Within r2SCAN with HSE06 band edges, a niobium-on-tin antisite (Nb_Sn) in Nb₄SnBa₆O₁₈ in R3̄m (remark: further charges may be stable) is found to have a no. of unpaired e⁻ (charge +1) of 0.00 and a no. of unpaired e⁻ (charge 0) of 1.

Within DFT (r2SCAN), the (103) surface plane of Zn₂Pd₃Nb in P4/mmm (Zn2Pd3Nb termination above Zn2Pd3Nb) is found to have a directionally averaged tensile surface stress of 2.3 N/m.

Within DD-RSH-CAM, interstitial manganese (Mnᵢ) in wurtzite aluminum nitride in P6₃mc is found to have an emission FWHM at room temperature for hole capture in charge state +1 of 0.63 eV.

Substitutional aluminum on the tin site (Al_Sn) in chalcopyrite zinc tin phosphide in I4̄2d was studied in hybrid DFT (HSE06), where its (0/-) level relative to the valence band maximum equals 0.04 eV and its (0/-) level's depth below the conduction band minimum equals 1.63 eV.